Calculated properties

formula & space group & case & method & remark & electron band mass [m_0] & experiment \\
\hline
triclinic C$_{11}$H$_{24}$Cl$_6$Tl$_2$Te$_2$ & P-1, triclinic & - & LDA & - & 1.71 & - \\
monoclinic AgH$_4$C$_2$N$_3$Se$_2$ & P2$_1$/c, monoclinic & - & HSE06+D3(BJ) & - & 1.05 & - \\
MoS3 & Pnma & -1.2% biaxial strain in the (001) plane & non-SCC DFTB+LJ (tight binding) & doubtful & 1.93 & - \\
tetragonal CaAl$_2$S$_4$ & I422, tetragonal & -0.8% [100] uniaxial strain & HSEsol & - & 0.45 & - \\
CsRbZnFeH6 & P3m1 & - & PBEsol & doubtful & 1.05 & - \\
montroydite (HgO) & Pnma, orthorhombic & - & rev-vdW-DF2 & - & 1.10 & - \\
tetragonal Na$_2$ZnSnS$_4$ & I-42m, tetragonal & - & PBEsol & - & 0.24 & - \\
RbAlI4O12 & C2 & - & SOGGA & doubtful & 2.73 & - \\
Li2InBS4 & Aem2 & - & SCAN+rVV10 & - & 0.45 & - \\
rhombohedral C$_3$H$_{12}$AlN & R3m, rhombohedral & (11-20) in-plane biaxial strain of +1.2% & v2-sregTM & - & 1.73 & - \\
1:2 ordered perovskite Ba$_3$MgTa$_2$O$_9$ & - & under 9 GPa pressure & PBEsol & - & 0.63 & - \\
β-PbO & - & under 1 GPa pressure & v2-sregTM & - & 0.31 & - \\
ScAg3As2O8 & C2/m & +0.8% biaxial strain in the (100) plane & PBEsol & - & 0.36 & - \\
monoclinic MgAgAlSe$_3$ & Cm, monoclinic & [010] axis strained by -3%, remaining dimensions unchanged & HSE06 & - & 0.18 & - \\
rhombohedral BaSrPCl & R3m, rhombohedral & - & TM & - & 0.47 & - \\
WMoAs2Br2 & P3m1 & +1% biaxial strain in the (0001) plane & r2SCAN+rVV10 & - & 0.54 & - \\
Na3AuTe2 & I4_132 & uniaxial strain ε = +1.2% along [111] & PBEsol & - & 0.25 & - \\
chalcopyrite ZnSiP$_2$ & - & (110) in-plane biaxial strain of -2.4% & N12 & - & 0.35 & unstrained ZnSiP2 (I-42d): electron mass = 0.11 m_e (300 K, Hall effect) \\
MgAs2O6 & P-421m & - & r²SCAN & - & 0.26 & - \\
trigonal Na$_2$ThP$_2$ & P-3m1, trigonal & - & PBEsol & - & 0.56 & - \\
tetragonal pentaerythritol (C$_5$H$_{12}$O$_4$) & - & - & LDA & - & 0.86 & - \\
CaGeTe2 & P4/mmm & - & r2SCAN+SOC & - & 0.08 & - \\
rhombohedral Ba$_2$AuP & R3m, rhombohedral & - & WC & - & 0.42 & - \\
triclinic C$_6$H$_{22}$Br$_4$N$_2$Sn & P-1, triclinic & under 1 GPa pressure & HSE06+D3(BJ) & - & 0.92 & - \\
rhombohedral RbCuF$_6$ & R-3, rhombohedral & - & PBEsol & doubtful & 4.96 & - \\
monoclinic CaBiSe$_2$Br & C2/m, monoclinic & (001) in-plane biaxial strain of -1.5% & PBEsol & - & 0.28 & - \\
monoclinic GaAl$_7$P$_2$As$_6$ & Pm, monoclinic & (100) in-plane biaxial strain of -2% & PBEsol & - & 0.32 & - \\
hexagonal TiSiC$_2$ & P6$_3$mc, hexagonal & - & PBEsol & - & 0.65 & - \\
monoclinic TaNO & C2/m, monoclinic & (100) in-plane biaxial strain of +0.8% & r²SCAN & - & 1.22 & - \\
trigonal Mg$_2$BeCd$_3$Te$_6$ & P3m1, trigonal & - & r²SCAN & - & 0.15 & - \\
orthorhombic C$_4$H$_{10}$N$_2$O$_4$ & P2$_1$2$_1$2$_1$, orthorhombic & -1.5% biaxial strain in (001), no Poisson relaxation & EV93 & - & 3.37 & - \\
tetragonal Pb$_2$Lu$_2$O$_5$ & P4/mmm, tetragonal & in the unit cell of Ba$_2$Lu$_2$O$_5$ & WC & - & 0.25 & - \\